Simulation summary

Calculations on the reaction Co(Me-amd)2(g) + Al(N(CH3)2)3(g) → CoAl(s) + 3 CH3NCH2(g) + 2 CH3CN(g) + C2H4(g) + 2 HCN(g) + 9/2 H2(g) (Me-amd: N,N'-dimethylacetamidinate) with ωB97M(2) with measured sublimation enthalpies and rev-vdW-DF2's formation energy of the solid (remark: the same calculation in ωB97M-V missed its lab check) yield a reaction enthalpy ΔH at T = 298 K of 6.57 eV.